DFT results

crystal	space group	case	theory	remark	result	experimental value
AuPSe4	No. 2	-	rev-vdW-DF2	-	theoretical density 5.32 g/cm³; E_hull (compound itself excluded from the hull) 36 meV atom⁻¹	-
CdMnGeO4	No. 62	-	r2SCAN+U+rVV10	-	magnetization M 0.00 μB per atom	-
MgPo (magnesium polonide)	No. 216	(100) surface plane	r2SCAN+rVV10	-	E_surf 0.47 J/m^2	-
FeO2 (iron dioxide)	No. 136	(210) surface plane	DFT-r2SCAN	-	E_surf 0.58 J/m^2	-
C3H	R-3m	-	r2SCAN+rVV10	-	magnetization M 0.00 μB per atom	-
Ni3PdSb3	No. 31	-	r2SCAN+rVV10	-	formation enthalpy -0.28 eV per atom	-
FeGa2Sn	No. 20	-	DFT-r2SCAN	the magnetic order is undecided	magnetization M 0.46 μB per atom	-
MoNi2Cu	No. 59	-	DFT-r2SCAN	-	formation enthalpy 0.07 eV per atom	-
Nb2NiPd9	I4/mmm	u: 6.7, double counting: fixed, bands: r2scan, kelvin: 600	r2SCAN+DMFT at 600 K with U = 6.7 eV and a fixed double counting, paramagnetic	-	DMFT gap in the paramagnetic phase 0.0 eV; maximum single-axis long-lived local moment of the paramagnetic phase from DMFT 0.47 Bohr magnetons; largest equal-time local moment ⟨m_z²⟩^(1/2) from dynamical mean-field theory (DMFT) 1.77 Bohr magnetons	-
α-calcium chromite	-	-	r2SCAN+U	-	spin-spiral energy gain over the lowest collinear state 0.0 meV per magnetic atom; fractional lowering of the spin-twist energy by competing exchange 15 %; deviation from collinearity of the nearest mutually rotated spins in the spin spiral 0.00 deg; magnitude of the spin-spiral wave vector q 0 ° per nm	-
Ti6MnGe	No. 166	-	DFT-r2SCAN	-	largest atomic magnetic moment 2.70 Bohr magnetons; net magnetization 0.00 T; magnitude of the spin polarisation P at the Fermi energy 0.00 %	-
ordered Ba0.4Sr0.6O	No. 12	-	DFT-r2SCAN	-	magnetization M 0.00 μB per atom	-
BiSc2AlTe5	No. 6	-	PET-MAD, harmonic, on a structure that the potential relaxed and DFT didn't	-	frequency of the softest zone-centre optic mode with a machine-learning interatomic potential (negative when imaginary) 7 cm⁻¹; highest Γ-point phonon frequency without LO-TO splitting (machine-learning potential) 394 cm⁻¹; phonon ω_min over cell-doubling q (ML potential, < 0 if imaginary) 4 cm⁻¹; most negative phonon frequency (MLIP, 0 if no imaginary modes) 0 cm⁻¹; highest phonon wavenumber calculated with a machine-learning force field 394 cm⁻¹; ⟨ω_ph⟩ (ML potential) 131 cm⁻¹	-
Bi2O3 (bismuth(III) oxide)	No. 164	-	DD-r2SCANH with spin-orbit coupling	-	calculated energy gap 1.85 eV	Bi2O3 (phase not stated): band gap 2.8 eV (n-type electrode)
Ti2Si2O7	No. 2	-	r2SCAN+U	-	largest atomic magnetic moment 0.71 Bohr magnetons; net magnetization 0.00 T; ferromagnetic stabilization energy relative to the lowest competing magnetic order -3 meV per magnetic atom	-
NaSrNbVO6	Fdd2	-	DFT-r2SCAN	-	magnetization M 0.00 μB per atom	-
CsCe(BO3)F2	No. 2	-	DFT-HSE06	-	calculated direct band gap 3.58 eV	-
luzonite-type In0.25Ga0.75P	-	-	DFT-r2SCAN	-	magnetization M 0.00 μB per atom	-
Hf5MnSb2	No. 140	-	DFT-r2SCAN	-	atomic volume 20.7 Å³ per atom	-
Cs4RbAu4	No. 87	-	DFT-r2SCAN	-	calculated energy gap 0.00 eV	-
TaRu	P2/m	-	revTPSS	-	magnetization M 0.00 μB per atom	-
RaOs2O6	No. 162	-	DFT-r2SCAN	-	formation enthalpy -1.64 eV per atom	-
ZnO (zinc(II) oxide)	No. 194	-	DFT-r2SCAN	-	formation enthalpy -1.44 eV per atom	ZnO (P63mc): formation enthalpy -348.28 kJ/mol, or -1.8048 eV/atom (298.15 K)
BiSbSe4	No. 12	-	r2SCAN+rVV10	-	atomic volume 29.7 Å³ per atom	-